Calculations on the (001) surface of LaIrAl2 in Cmcm (7.3 Å film) with SevenNet-0 (machine-learned potential) yield a surface energy γ of 1.0 J m⁻². With MS0, we obtain for GaAl5(11-20) in P-6m2, no. 187 (7.1 Å thick film) (remark: doubtful: it includes the strain energy of another functional's geometry) a surface energy γ of 1.1 J m⁻². With DFT-r2SCAN, we obtain for the (100) surface of SrPtAuAl5 in Imm2 (10.3 Å film) a surface energy γ of 1.2 J m⁻². Calculations on the (110) surface of ZrPtPdIn in F-43m (4.6 Å film) with mBEEF (remark: doubtful: it includes the strain energy of another functional's geometry) yield a surface energy γ of 1.3 J m⁻².